Calculated properties

As1 K1 Se2 (space group Cc, No. 9) | r2SCAN+rVV10 shifted to the HSE06 gap | b-axis refractive index at 589 nm: 2.55 | index of refraction at 18° to the a-axis for a wavelength of 589 nm: 2.55 | n at 589 nm along the indicatrix axis 35° from the crystallographic c axis: 2.83
Ac1 O1 S2 Sb1 (space group P4/nmm, No. 129) | r2SCAN+rVV10 | nearest-neighbour Sb–S distance: 2.38 Å | nearest-neighbour Ac–O distance: 2.44 Å